Crystal & Space group & Theory & Photodiode f_3dB [GHz] & Efficiency-bandwidth product [GHz] & Saturation photocurrent per unit area [A/cm²] & Quantum efficiency under 670 nm illumination [%] \\
\hline
cubic Sc4C3 & I-43d, No. 220 & a photodiode's simulation (drift-diffusion, with HSE06's gap and AMSET on r²SCAN's bands) & 13.16 & 13.16 & 2960.7 & 100 \\